Simulation summary

When Hg on the Au site in Sr2AuGa4Ge3 (P-4m2) (1 in 4) is calculated with PBEsol+D3(BJ) (remark: doubtful: it includes the strain energy of another functional's geometry), the substitution energy is 0.49 eV.
We ran SCAN+rVV10 on Te on the Se site in nickel selenate (Cmcm) (1 in 6) (remark: doubtful: it includes the strain energy of another functional's geometry) and found that its substitution energy is -0.22 eV.
When the neutral N vacancy in Zr4GaSnN2 (P-6m2) (32-atom cell, from the pure elements) is calculated with optB88-vdW (remark: doubtful: it includes the strain energy of another functional's geometry), the formation enthalpy is 4.63 eV.
When Li2Ga2SeS3 (C2) is calculated with PBEsol, the Hill-averaged Poisson ratio is 0.312, the aggregate compressional wave velocity VP is 4.669 km/s, the transverse acoustic velocity vT in polycrystalline form is 2.439 km/s and the Debye temperature from elastic constants is 295.2 K.
When Ag on the Ca site in calcium pyroniobate (Fd-3m) (1 in 8) is calculated with DD-RSH-CAM, the calculated electronic gap between occupied and empty levels is 2.765 eV, the net μ_spin per cell is 1 μB and the largest on-site spin moment is 0.485 μB.
When a (100)-oriented surface of Ba2CaB2S6 (C2/m) (9.9 Å film) is calculated with HSE06, the calculated Eg is 3.16 eV.
We ran PET-OMat-S (machine-learned potential) on Nb2W3Mo4 (P-3m1) and found that its lowest optical-branch frequency at the BZ center (negative for an imaginary mode) is 113.5 cm^-1.
When a sheet of B2S2O9 is calculated with PBEsol, the conduction band minimum below the vacuum level is 2.49 eV.
We ran PBEsol on Li on the B site (5-fold site) in magnesium tetraboride (Pnma) (1 in 32) and found that its a is 5.575 Å, its length of lattice vector b is 4.387 Å, its unit cell dimension c is 7.355 Å, its mean dopant-site bond length (CN = 5) is 1.993 Å and its lattice volume change on a per-atom basis is 1.770 %.
We ran SevenNet-l3i5 (machine-learned potential) on neutral interstitial F in GaAl4N5 (Cm) (50-atom cell, from the pure elements) and found that its formation enthalpy is 0.38 eV.
When LaAuS2 (R-3m) is calculated with PET-OMAD-S (machine-learned potential), the volume is 30.5 Å3/atom.
We ran HSE06 on a neutral S vacancy (site 1 of 4) in Pb4SnS4Se (Cm) (30-atom cell, from the pure elements) (remark: doubtful: it includes the strain energy of another functional's geometry) and found that its formation enthalpy is 2.26 eV.
When hafnium pyrovanadate (Pa-3) is calculated with r2SCAN+rVV10, the E_form is -2.91 eV atom⁻¹.
We ran HSE06+D3(BJ) on Mo substituting for Hf (13-fold site) in Hf3Te2 (I4/mmm) (1 in 15) and found that its near-Fermi-level density of states (DOS, window half-width ≈ 0.4 eV) is 0.347 states/eV per atom.
When a (110)-oriented surface of Heusler HfPd2Sn (6.9 Å film) is calculated with HISS, the vacuum work function is 4.38 eV.
When FeCo2Pt (P4/mmm) is calculated with PET-OMat-S (machine-learned potential), the isotropic shear modulus μ (Hill approximation) is 91.39 GPa, the VRH-averaged elastic modulus E is 225.9 GPa, the elastic stiffness c11 is 224.8 GPa, the elastic stiffness c12 is 122.9 GPa, the elastic stiffness c13 is 100.8 GPa and the elastic stiffness c33 is 194.1 GPa.
When AuAg4In (P-1) is calculated with r2SCAN, the volume is 18.0 Å3/atom.
When Pt on the Ni site in ZrFeNi4 (F-43m) (1 in 16) is calculated with PBEsol+DMFT, the largest long-lived d-shell local moment in the paramagnetic state is 2.647 μB and the largest instantaneous d-shell moment m_inst is 2.796 μB.
When a 2D sheet of zirconium(IV) sulfide (R-3m) (4 layers) is calculated with HSE06+D3, the nearest-neighbor distance averaged over all atoms is 2.557 Å, the vertical distance between the top and bottom atoms is 21.39 Å and the mean layer spacing is 6.172 Å.
When Nb6FeAs2 (P31m) is calculated with AM05, the near-Fermi-level density of states (DOS, window half-width ≈ 0.4 eV) is 0.717 states/eV per atom.
We ran PET-OMAD-S (machine-learned potential) on TaV3Pt12 (Fmm2) and found that its isotropic shear modulus μ (Hill approximation) is 98.44 GPa, its VRH-averaged elastic modulus E is 263.0 GPa, its maximum zone-centre vibrational frequency of the computational cell is 251.2 cm^-1, its ΔE_mix vs. Pmmn VPt3 and Pmmn TaPt3 is 4.404 meV per atom, its Hill-averaged Poisson ratio is 0.336 and its aggregate compressional wave velocity VP is 4.581 km/s.
When the neutral Ni vacancy in Rh3Ni2 (I4/mmm) (25-atom cell) is calculated with PBEsol (remark: doubtful: the cells may be in different spin or electronic states, so their differences needn't come from the stated change), the near-Fermi-level density of states (DOS, window half-width ≈ 0.4 eV) is 1.722 states/eV per atom.
When S on the Si site (11-fold site) in Fe3Al2Si3 (P-1) (1 in 12) is calculated with r2SCAN, the a is 4.572 Å, the length of lattice vector b is 6.306 Å, the unit cell dimension c is 7.427 Å, the mean dopant-site bond length (CN = 11) is 2.521 Å and the lattice volume change on a per-atom basis is 0.697 %.
When a (11-20)-oriented surface of NaCrSe2 (R3m) (7.4 Å film) is calculated with rMS-RPBEl (remark: doubtful: it includes the strain energy of another functional's geometry), the surface energy γ is 0.56 J/m2.
We ran r2SCAN on Cl substituting for N (site 5 of 8) in Cr2TiNbN4 (P1) (1 in 16) and found that its near-Fermi-level density of states (DOS, window half-width ≈ 0.4 eV) is 0.377 states/eV per atom, its net μ_spin per cell is 0.053 μB and its largest on-site spin moment is 2.623 μB.
When Sb3AsAg4Se8 (R-3m) is calculated with r2SCAN+D3(BJ), the near-Fermi-level density of states (DOS, window half-width ≈ 0.4 eV) is 0.144 states/eV per atom and the ΔE_mix vs. R-3m SbAgSe2 and R-3m AsAgSe2 is 8.166 meV per atom.
We ran HSE06 on RbCdInI5Br (P1) and found that its E_form is -0.99 eV atom⁻¹.
We ran PBEsol on a slab cut parallel to the (100) plane of Hf3Al2 (about 11 Å thick, with Sn for the outermost Al) and found that its nearest-neighbor distance averaged over all atoms is 2.789 Å, its vertical distance between the top and bottom atoms is 10.28 Å and its separation between a replacement atom and the closest atom in the rest of the thin film is 2.855 Å.
When a (0001)-oriented surface of Ni3Cu2Al (P-3m1) (6.2 Å film) is calculated with r2SCAN+rVV10 (remark: doubtful), the near-Fermi-level density of states (DOS, window half-width ≈ 0.2 eV) is 1.040 states/eV per atom.
When the neutral O vacancy (site 2 of 2) in copper chromate (C2/c) (36-atom cell) is calculated with PBEsol, the near-Fermi-level density of states (DOS, window half-width ≈ 0.4 eV) is 0.283 states/eV per atom, the spin polarisation near the Fermi level is 3.33 %, the net μ_spin per cell is 0.990 μB and the largest on-site spin moment is 0.313 μB.
When vanadium on the Cr site (6-fold site) in Nb3Cr3C (Fd-3m) (1 in 12) is calculated with r2SCAN (remark: doubtful: the average over energy may be far from the value at the Fermi level itself, and can even change the other way), the near-Fermi-level density of states (DOS, window half-width ≈ 0.4 eV) is 0.665 states/eV per atom.
We ran PBEsol on Mo2CoNiSi2 (R3m) and found that its elastic stiffness c33 is 291.9 GPa, its elastic stiffness c44 is 68.49 GPa, its Hill-averaged Poisson ratio is 0.360, its aggregate compressional wave velocity VP is 6.481 km/s, its transverse acoustic velocity vT in polycrystalline form is 3.027 km/s and its Debye temperature from elastic constants is 421.7 K.